Calculated properties

rigid-ion Morse (force field) predicts that reidite (SiZrO4) (external pressure of 3 GPa) has an enthalpy relative to the P-4m2 structure of -682.6 meV/atom.